DFT results

r²SCAN predicts that solute Sn atoms in WSi₂ (tungsten silicide) [I4/mmm, tetragonal] (rich limits set by the pure elements or spontaneous vacancies, ignoring other compounds) (remark: not checked against measurements; may not be converged with the cell's size; a lower, disordered structure isn't counted; this route is in doubt) has an equilibrium interstitial diffusion activation energy Q in the W-rich limit, measured from its lowest-energy site of 9.34 eV and an equilibrium interstitial diffusion activation energy Q in the Si-rich limit, measured from its lowest-energy site of 8.87 eV.
PBEsol on r²SCAN geometries predicts that solute Pd atoms in TiSi₂ (titanium silicide) [Fddd, orthorhombic] (rich limits set by the pure elements or spontaneous vacancies, ignoring other compounds) (remark: not checked against measurements) has an equilibrium interstitial diffusion activation energy Q in the Ti-rich limit, measured from its lowest-energy site of 2.83 eV and an equilibrium interstitial diffusion activation energy Q in the Si-rich limit, measured from its lowest-energy site of 3.63 eV.
RPBE on r²SCAN geometries gives dissolved W in Ta4N3 [I4/mmm] (an ordered alloy, rich limits set by the pure elements or spontaneous vacancies, ignoring other compounds) (remark: not checked against measurements) an equilibrium interstitial diffusion activation energy Q in the Ta-rich limit, measured from its lowest-energy site of 9.92 eV and an equilibrium interstitial diffusion activation energy Q in the N-rich limit, measured from its lowest-energy site of 10.00 eV.
optB86b-vdW on r²SCAN geometries gives solute Ta atoms in Ti₅Si₃ (titanium silicide) [P6₃/mcm, hexagonal] (rich limits set by the pure elements or spontaneous vacancies, ignoring other compounds) (remark: not checked against measurements) an equilibrium interstitial diffusion activation energy Q in the Ti-rich limit, measured from its lowest-energy site of 3.44 eV and an equilibrium interstitial diffusion activation energy Q in the Si-rich limit, measured from its lowest-energy site of 4.68 eV.
RPBE on r²SCAN geometries predicts that solute Mo atoms in TiB₂ (titanium boride) [P6/mmm, hexagonal] (rich limits set by the pure elements or spontaneous vacancies, ignoring other compounds) (remark: not checked against measurements; may not be converged with the cell's size; this route is in doubt) has an equilibrium interstitial diffusion activation energy Q in the Ti-rich limit, measured from its lowest-energy site of 11.39 eV and an equilibrium interstitial diffusion activation energy Q in the B-rich limit, measured from its lowest-energy site of 14.50 eV.
optB86b-vdW on r²SCAN geometries gives dissolved Zn in WN [Pm-3m] (rich limits set by the pure elements or spontaneous vacancies, ignoring other compounds) (remark: not checked against measurements) an equilibrium interstitial diffusion activation energy Q in the W-rich limit, measured from its lowest-energy site of 4.95 eV and an equilibrium interstitial diffusion activation energy Q in the N-rich limit, measured from its lowest-energy site of 4.95 eV.
RPBE on r²SCAN geometries predicts that solute Ag atoms in Zr [P6₃/mmc, hexagonal] (remark: the same calculation in r2SCAN missed its lab check) has a Q_int (equilibrium, from the most stable site) of 2.52 eV.
RPBE on r²SCAN geometries predicts that dissolved Ta in TiN [Fm-3m] (rich limits set by the pure elements or spontaneous vacancies, ignoring other compounds) (remark: not checked against measurements; this route is in doubt) has an equilibrium interstitial diffusion activation energy Q in the Ti-rich limit, measured from its lowest-energy site of 11.48 eV and an equilibrium interstitial diffusion activation energy Q in the N-rich limit, measured from its lowest-energy site of 13.24 eV.
PBEsol on r²SCAN geometries predicts that solute Co atoms in V₂N (vanadium nitride) [P3̄1m, trigonal] (rich limits set by the pure elements or spontaneous vacancies, ignoring other compounds) (remark: not checked against measurements) has an equilibrium interstitial diffusion activation energy Q in the V-rich limit, measured from its lowest-energy site of 3.11 eV and an equilibrium interstitial diffusion activation energy Q in the N-rich limit, measured from its lowest-energy site of 4.80 eV.
optB86b-vdW on r²SCAN geometries predicts that solute Mo atoms in NbC (niobium carbide) [Fm3̄m, cubic] (rich limits set by the pure elements or spontaneous vacancies, ignoring other compounds) (remark: not checked against measurements; this route is in doubt) has an equilibrium interstitial diffusion activation energy Q in the Nb-rich limit, measured from its lowest-energy site of 9.36 eV and an equilibrium interstitial diffusion activation energy Q in the C-rich limit, measured from its lowest-energy site of 9.48 eV.
RPBE on r²SCAN geometries predicts that solute Ag atoms in Ti₂N (titanium nitride) [P4₂/mnm, tetragonal] (rich limits set by the pure elements or spontaneous vacancies, ignoring other compounds) (remark: not checked against measurements) has an equilibrium interstitial diffusion activation energy Q in the Ti-rich limit, measured from its lowest-energy site of 1.82 eV and an equilibrium interstitial diffusion activation energy Q in the N-rich limit, measured from its lowest-energy site of 3.60 eV.
PBEsol on r²SCAN geometries predicts that solute Co atoms in VN (vanadium nitride) [P6̄m2, hexagonal] (rich limits set by the pure elements or spontaneous vacancies, ignoring other compounds) (remark: not checked against measurements) has an equilibrium interstitial diffusion activation energy Q in the V-rich limit, measured from its lowest-energy site of 6.43 eV and an equilibrium interstitial diffusion activation energy Q in the N-rich limit, measured from its lowest-energy site of 9.19 eV.
r²SCAN predicts that solute Sn atoms in Ta₂N (tantalum nitride) [P3̄1m, trigonal] (rich limits set by the pure elements or spontaneous vacancies, ignoring other compounds) (remark: not checked against measurements) has an equilibrium interstitial diffusion activation energy Q in the Ta-rich limit, measured from its lowest-energy site of 6.97 eV and an equilibrium interstitial diffusion activation energy Q in the N-rich limit, measured from its lowest-energy site of 8.52 eV.
RPBE on r²SCAN geometries gives solute Al atoms in MoP (molybdenum phosphide) [P6̄m2, hexagonal] (rich limits set by the pure elements or spontaneous vacancies, ignoring other compounds) (remark: not checked against measurements) an equilibrium interstitial diffusion activation energy Q in the Mo-rich limit, measured from its lowest-energy site of 5.43 eV and an equilibrium interstitial diffusion activation energy Q in the P-rich limit, measured from its lowest-energy site of 4.78 eV.
RPBE on r²SCAN geometries gives dissolved Ru in WC [P-6m2] (rich limits set by the pure elements or spontaneous vacancies, ignoring other compounds) (remark: not checked against measurements) an equilibrium interstitial diffusion activation energy Q in the W-rich limit, measured from its lowest-energy site of 10.20 eV and an equilibrium interstitial diffusion activation energy Q in the C-rich limit, measured from its lowest-energy site of 10.60 eV.
RPBE on r²SCAN geometries predicts that solute Pt atoms in HfN (hafnium nitride) [Fm3̄m, cubic] (rich limits set by the pure elements or spontaneous vacancies, ignoring other compounds) (remark: not checked against measurements) has an equilibrium interstitial diffusion activation energy Q in the Hf-rich limit, measured from its lowest-energy site of 7.63 eV and an equilibrium interstitial diffusion activation energy Q in the N-rich limit, measured from its lowest-energy site of 7.14 eV.